First-principles data

At the ωB97M-V//ωB97X-D3(BJ) level, the gas-phase reaction SiH(NiPr₂)⁻ → SiH⁻ + NiPr₂ (remark: not checked against measurements; more diffuse functions might bind the anion more) shows a dissociation energy at 0 K of 2.93 eV.
At the ωB97M-V//ωB97X-D3(BJ) level, the gas-phase dissociative electron attachment e⁻ + BMe(OMe)2 → B(OMe)2⁻ + CH3 (remark: not checked against measurements) shows a thermochemical threshold at 0 K of 4.05 eV.
According to rev-vdW-DF2, solid Ga(C6H14NS)2Cl (C6H14NS has SMILES CN(C)CC(C)(C)[S-]) (molecular crystal, space group P212121, 4 formula units per primitive cell, hypothetical packing copied from the In analogue) has a shortest intermolecular d(Ga···C) of 4.26 Å.
At the r2SCAN ΔSCF on r2SCAN+rVV10 geometries level, a C atom (in C6H18N3Zr; bonded to 3 H and N; one of 6 alike) of the adsorbed product of the step O-H* + Zr(NMe2)4 → O-Zr(NMe2)3* + HNMe2 on (1̄11)-oriented monoclinic ZrO₂ after surface hydroxylation (4.5 × 10¹⁴ OH/cm² in bridging sites) (adsorption density 0.75 nm⁻²) (remark: not checked against measurements; the product may have lower forms) shows a C 1s binding energy shift with respect to C bound to 3 H and one N in gas-phase TDMAZr of -0.88 eV, an initial-state ΔBE of C 1s (reference: C bonded to 3 H and N in Zr(NMe2)4 vapor) of 0.27 eV and a final-state (screening) part of the C 1s shift (relative to C bonded to 3 H and N in gaseous Zr(NMe2)4) of -1.15 eV.
According to r2SCAN ΔSCF on r2SCAN+rVV10 geometries, a surface Co atom (bonded to 9 Co, and to N of the adsorbate; 0.2 Å above the adsorbate-free surface's top heavy atom; one of 2 alike) beside intact adsorbed SiMe2(NMe2)2 on bare Co(0001) surface (adsorption density 1.19 nm⁻²) (remark: its lab check passed, but had no case like this; about the mean of a spin-split line) has a binding energy offset of the cobalt 2p3/2 photoemission peak from the substrate's own peak of -0.13 eV, a Co 2p3/2 CLS in the initial-state approximation, relative to the substrate peak of -0.20 eV and a Co 2p3/2 XPS shift due to final-state effects, measured from the substrate's own peak of 0.07 eV.
At the r2SCAN+rVV10 level, polar orthorhombic (Pca21) HfO₂ with Ba on 6.25% of the cation sites and Mo on 6.25% of the cation sites (fully relaxed, single Hf₂₈Ba₂Mo₂O₆₄ SQS) shows a mean Born charge of barium of 2.92 e, a mean Born charge of hafnium of 5.27 e, a mean Born charge of molybdenum of 6.26 e and a mean Born charge of oxygen of -2.59 e.
At the HSE06 (relaxed in HSE06) level, an O₂_i molecule in a-In-Ga-Zn-O at an In:Ga:Zn atomic ratio of 2:1:2 (site adjoining a void, optimized at q = 0 to O₂ of spin multiplicity 3, one O with a 2.45 Å bond to Zn, the other with no M–O bond, εF at the CBM, chemical potential from O₂ gas) (remark: a learned potential made the glass; not checked against measurements, and a related check on crystals missed; without dispersion; one site in one model; includes a lasting rearrangement of the glass) shows a formation energy in charge state 0 of 1.56 eV.
According to LAK on r2SCAN geometries, a Ga atom (bonded to 4 O; 2.66 Å from the defect) at interstitial H (charge -1; as H on metal; nearest metals Ga at 1.6 Å, Ga at 2.4 Å, Ga at 2.7 Å, Ga at 2.8 Å and Zn at 3.4 Å) in amorphous In-Ga-Zn oxide (In:Ga:Zn = 1:2:1) (remark: such values missed their lab check; a learned potential made the glass; usually not the lowest form at this charge) has a ⁷¹Ga quadrupolar coupling constant C_Q of 12.9 MHz.
At the r2SCAN + T-matrix and Boltzmann transport level, Cl on C's site in 3C-SiC (F-43m) (charge +1, no free-carrier scattering, 1e20 defects/cm³) (remark: this method missed its lab check on dopants that give free carriers; the defect's scattering is probably a little low; may not be converged in the phonon mesh) shows a phonon thermal conductivity at 200 K of 355 W/mK, a phonon thermal conductivity at 400 K of 182 W/mK and a phonon thermal conductivity at 600 K of 128 W/mK.
At the RPBE//rev-vdW-DF2 level, *CH₃CH₂CHC → *CH₃CHCHC + *H over Mo(110) (remark: not checked against measurements) shows an energy of reaction with all species adsorbed separately of -0.29 eV.
At the r²SCAN level, interstitial Al (Alᵢ) diffusion in tetragonal NTi₂ (P4₂/mnm, #136) (remark: not checked against measurements) shows an activation energy for migration in the [001] direction of 0.08 eV, a barrier to long-range 3D migration of 2.27 eV and an E_sol of Al at the highest saddle point (μ_Al = E_bulk) of 4.86 eV.
At the dielectric-dependent range-separated hybrid r2SCAN level, Al adatom defect on a suspended 1T-SnSe₂ monolayer (remark: the defect holds the carrier little better than the perfect sheet does; the same atoms are lower as another defect; such values missed their lab check) shows a (2+/+) double donor level above the valence band of 0.08 eV, a (2+/+) double donor level below the conduction band of 2.28 eV and an ε(+2/+1) − E_vac of -6.97 eV.
At the r²SCAN level, a Ga atom (neighbours O at 1.82, 1.84, 1.85 and 1.88 Å; nearest metal Ga at 3.05 Å; 4.55 Å from the defect) at an O vacancy (charge +1; the missing O was bonded to 2 Ga and 1 Zn; nearest metals Ga at 1.5 Å, Zn at 2.3 Å, Ga at 2.4 Å, Ga at 3.0 Å and Zn at 3.5 Å) in amorphous Ga-Zn oxide (Ga:Zn = 5:1) (remark: not checked against measurements; a learned potential made the glass; this method's Ga and In couplings were 30 to 70% too small in two measured radicals; the isotropic part lacks core polarization; this form is never the stable one in HSE06) shows an isotropic hyperfine parameter for ⁶⁹Ga of 64.8 MHz, a smallest-magnitude principal value of the ⁶⁹Ga hyperfine tensor of 61.4 MHz, an intermediate-magnitude principal component of the gallium-69 hyperfine interaction of 62.0 MHz and a ⁶⁹Ga hyperfine tensor eigenvalue of greatest magnitude of 71.1 MHz.
At the r2SCAN+rVV10 level, single Pt atom on freestanding pristine monolayer ZrS₂ in the 1T phase (adsorption site, 48-atom periodic sheet) shows a highest occupied eigenvalue aligned to the electrostatic vacuum potential on the atom's side of -6.32 eV and an E_LUMO vs. vacuum level on the side with the atom of -5.17 eV.
According to PBE0-D3(BJ)//ωB97X-D3(BJ), the gas-phase dissociative electron attachment e⁻ + TeH(OEt) → TeH⁻ + OEt (remark: not checked against measurements; a structure keeps a stray imaginary mode) has a thermochemical threshold at 0 K of -0.12 eV.
According to ωB97M-V//ωB97X-D3(BJ), gaseous W(OMe)4⁻ (anion of: tetramethoxotungsten) has a spin multiplicity of the ground state of 2.